DFT results

- rhombohedral Li5Ni8Cu3Bi8 in R-3m: r2SCAN+rVV10 total magnetic moment per atom 0.0 Bohr magnetons per atom